DFT results

Task: estimate the r2SCAN+rVV10 result for a regular Ge-O bond near the interface of GeO2 on Ge(001) (1.4 Å into the amorphous GeO2 from interface 1, total charge 0, reaction: Ge-O + HF → Ge-F + H-O) (remark: one path at one site in one model; may include a change elsewhere in the stack; the bonds that change differ from those named; not checked against measurements).
Answer: final-state energy on the reaction path, measured from the unreacted neutral site and isolated HF -0.53 eV